Crystal, Space group, Case, Method, Remark, Result
tin-doped β-Ga2O3 (C2/m) at a doping level of 6.3×10²⁰ cm⁻³ (1.67% of the gallium sites), -, "dopants: neutral and periodic, site neighbors: 6 O, lattice: undoped r2SCAN, site symmetry: m, SOC: off", TASK on r2SCAN geometries, the same calculation in HSE06 missed its lab check, Fermi level above the valence band edge 4.745 eV; rise of the absorption edge 0.694 eV; optical effective mass of the electrons 0.410 m_e; unscreened plasma energy 1.46 eV
amorphous InGaZnO4 with a low mass density of 5.53 g cm⁻³, -, "O vacancy (charge +1; the missing O was bonded to 1 Ga and 2 Zn; nearest metals Ga at 1.6 Å, Zn at 1.9 Å, Ga at 3.0 Å, Zn at 3.2 Å and Ga at 3.7 Å)", HSE06, not checked against measurements; a learned potential made the glass, energy relative to the mean of the two neighbouring charge states (positive if this form is never stable) 0.72 eV
monoclinic Ga2O3, -, "Mo interstitial (Mo_i), μi = μi(pure element) for every species", r2SCAN with HSE06 band edges, a lower state may be missing; an unsure finite-size correction; not checked against measurements, formation energy with Fermi level in mid gap 1.33 eV; most stable charge with Fermi level in mid gap 4 e
amorphous In-Ga mixed oxide with a molar In-to-Ga ratio of 1:1, -, "O atom (bonded to 1 In and 2 Ga; to 2 In and 2 Ga without the defect; 2.35 Å from the defect) at an O vacancy (charge +2; the missing O was bonded to 3 In and 1 Ga; nearest metals In at 2.2 Å, Ga at 2.3 Å, In at 2.5 Å, In at 2.6 Å and Ga at 3.8 Å)", r2SCAN, "not checked against measurements; a learned potential made the glass; without the cell's charged background, about 0.2 eV higher per unit of positive charge; with the core hole its sign may differ", initial-state O 1s binding-energy shift (relative to its element's mean in the defect-free film) 0.68 eV; initial-state O 1s binding-energy shift (relative to the same atom without the defect) 0.54 eV
carbon replacing one aluminum atom in the outermost layer of the (110) surface of NiAl terminated by aluminum and nickel, -, carbon relaxes away from the ideal site, RPBE on rescaled rev-vdW-DF2 geometries, "the same calculation in rev-vdW-DF2 missed its lab check on pure metals; reference state: metastable, as a structure with a displaced host atom lies lower", "segregation energy (from the like site 4.2 Å deep, negative if this site is favored) -0.75 eV"
gas-phase reaction InMe2I → InMeI + Me, -, -, PBE0-D3(BJ), not checked against measurements, bond dissociation enthalpy at 298 K 247.4 kJ/mol; reaction entropy at 298 K and 1 bar 155 J/(mol K)
rutile TiO2, P42/mnm, Sr on Ti's site, r2SCAN with HSE06 band edges + a polaron self-interaction correction, a charge may not be stable; the host's gap is unsure; the carriers probably lie mostly on the host's atoms, transition level above valence band (0/-1) 0.10 eV; transition level below conduction band (0/-1) 3.27 eV; transition level above valence band (-1/-2) 0.28 eV; transition level below conduction band (-1/-2) 3.10 eV
"freestanding HfO2 membrane with (010) faces and 6 cation layers, derived from the monoclinic P21/c polymorph", -, "uncapped, lattice free to relax in plane, pre-relaxation areas", PBEsol on r2SCAN+rVV10 geometries, not checked against measurements, surface energy (mean of both faces) 1.4 J/m²; energy relative to the bulk monoclinic (P21/c) phase 392.2 meV per cation; magnitude of the difference between its faces' vacuum levels 0.00 eV
(111) slab in vacuum with 5 cation layers cleaved from bulk cubic ZrO2 (space group P-43m), -, "at +3% biaxial strain, bare, held to its symmetry", r2SCAN+rVV10, not checked against measurements; keeps its phase only while its symmetry is held, mean cation Bader charge in cation layer 1 (counted from the polarization's positive face) 2.67 e; mean cation Bader charge in cation layer 2 (counted from the polarization's positive face) 2.70 e; mean cation Bader charge in cation layer 3 (counted from the polarization's positive face) 2.70 e; mean cation Bader charge in cation layer 4 (counted from the polarization's positive face) 2.70 e; mean cation Bader charge in cation layer 5 (counted from the polarization's positive face) 2.66 e
loss of Cl⁻ from GaCl2I on gas-phase electron attachment to leave neutral GaClI, -, -, B2GP-PLYP-D3(BJ)//ωB97X-D3(BJ), not checked against measurements, thermochemical threshold energy at 0 K 0.50 eV
the reaction N2O* → NO* + N* on Mo(110), -, -, harmonic transition-state theory on RPBE//rev-vdW-DF2, "it probably has a faster way to split; only an estimate, as no saddle converged; a reactant or product has no intact minimum", "log10 of the backward rate constant in s⁻¹ (300 °C, per site at unit coverages) -8.1"
one Ir atom on free-standing monolayer 1H-MoS2 with three empty S columns about one ring, -, where it lands, r2SCAN+rVV10, -, Bader charge of Ir -0.65 e; Hirshfeld moment of Ir 0.38 μB; net spin moment 1 μB; shortest Ir-Mo distance 2.40 Å